Calculated properties

## monoclinic Al8N7P (space group Cm, monoclinic), neutral Al monovacancy (site 2 of 8), 32-atom cell, from the pure elements
DFT-r2SCAN results
E_form: 4.9 eV

## monoclinic ordered In0.2Ga0.2Al0.6Sb(010) (space group Cm, monoclinic), 6.6 Å film
PET-OMat-S+D3(BJ) (machine-learned potential) results
surface energy γ: 0.7 J/m^2

## trigonal barium scandium sulfide (BaSc2S3) (space group P-3m1, trigonal)
DFT-PBEsol results
DOS near EF (about ±0.4 eV): 0.434 states/eV per atom

## orthorhombic titanium tungsten silicide (TiWSi) (space group Pnma, orthorhombic), neutral Si monovacancy, 24-atom cell
DFT-r2SCAN results
mean radial displacement of the defect's first coordination shell (positive outward): -0.035 Å
maximum host-atom displacement: 0.101 Å

## tetragonal intermetallic Ag2Cu (space group P4/nmm, tetragonal), Pt replacing Ag (13-fold site), 1 in 16
DFT-r2SCAN results
substitutional energy: -0.5 eV

## tetragonal ordered Si0.5Ge0.5 (space group P4_122, tetragonal), neutral Si-on-Ge antisite, 64-atom cell, Si-rich
PET-OMAD-S (machine-learned potential) results
E_form: 0.0 eV

## orthorhombic scandium hafnium germanide (ScHfGe4) (space group Amm2, orthorhombic), (010) facet, 11.4 Å film
DFT-HSE06 results
remark: doubtful: it includes the strain energy of another functional's geometry
surface energy γ: 1.7 J/m^2

## Cd3Zn3S4Se2 (space group C2)
PET-OMAD-S (machine-learned potential) results
min. optical phonon freq. at Γ (imag. as negative): 54.90 1/cm